At the r2SCAN on HSE06 geometries level, a complex of an Al atom occupying a Zr lattice site and a La atom occupying a Zr lattice site in baddeleyite (zirconia) (charge -1, spin 1/2, about C1 symmetry, nucleus: Zr with 7 O at 2.03 to 2.36 Å, 2.15 Å from the atom with the most spin) (remark: this charge is never the stable one; the isotropic part is numerically unsure by about 3 MHz; the isotropic part lacks core polarization; in a test radical the isotropic part was over 25% off the all-electron value) shows an isotropic ⁹¹Zr hyperfine coupling a of 12.2 MHz.

According to DD-PBE0 on HSE06 geometries, an O vacancy in zircon-type ZrSiO4 (charge +1, spin 1/2, about Cs symmetry, nucleus: Zr with 8 O at 2.11 to 2.29 Å, 3.66 Å from the atom with the most spin) (remark: this charge is never the stable one; the isotropic part is numerically unsure by about 3 MHz; the isotropic part lacks core polarization) has an isotropic ⁹¹Zr hyperfine coupling a of -14.9 MHz.

According to DD-PBE0 on HSE06 geometries, a complex of an Al atom occupying a Hf lattice site and a Sc atom occupying a Hf lattice site in HZO (HfZrO4) (#7) (polar orthorhombic phase, Hf and Zr in alternate (001) planes, charge -1, spin 1/2, about C1 symmetry, nucleus: Zr with 7 O at 2.02 to 2.33 Å, 2.33 Å from the atom with the most spin) (remark: this charge is never the stable one; the isotropic part is numerically unsure by about 3 MHz; the isotropic part lacks core polarization) has an isotropic ⁹¹Zr hyperfine coupling a of 4.05 MHz.

According to PBEsol on HSE06 geometries, a complex of a Lu atom occupying a Hf lattice site and a Zr atom occupying a Hf lattice site in monoclinic hafnium oxide (charge 0, spin 1/2, about C1 symmetry, nucleus: Zr with 7 O at 2.01 to 2.27 Å, part of the defect, 3.8 Å from the atom with the most spin) (remark: the isotropic part is numerically unsure by about 3 MHz; the isotropic part lacks core polarization) has an isotropic ⁹¹Zr hyperfine coupling a of 1.15 MHz.

At the DD-PBE0 on HSE06 geometries level, S on O's site next to Zr on Si's site in α-quartz SiO2 (P3221) (charge -1, spin 1/2, about C1 symmetry, nucleus: Zr with 3 O at 1.97 to 2.00 Å and 1 S at 2.47 Å, part of the defect and with the most spin) (remark: hardly checked against measurements for such a metal; much of the isotropic part may be the PAW potential's error; the isotropic part is numerically unsure by about 3 MHz; the orbital term is left out, and may be large; the isotropic part lacks core polarization) shows an isotropic ⁹¹Zr hyperfine coupling a of -155 MHz.

According to r2SCAN on HSE06 geometries, a complex of a Zr atom occupying an Y lattice site and a Zr atom occupying an Y lattice site in C-type yttrium oxide (charge -1, spin 1/2, on the Y site with 6 O at a mean 2.28 Å and the Y site with 6 O at a mean 2.28 Å, about C1 symmetry, nucleus: Zr with 6 O at 2.16 to 2.26 Å, part of the defect and with the most spin) (remark: hardly checked against measurements for such a metal; much of the isotropic part may be the PAW potential's error; the isotropic part is numerically unsure by about 3 MHz; the orbital term is left out, and may be large; the isotropic part lacks core polarization; in a test radical the isotropic part was over 25% off the all-electron value) has an isotropic ⁹¹Zr hyperfine coupling a of -68.8 MHz.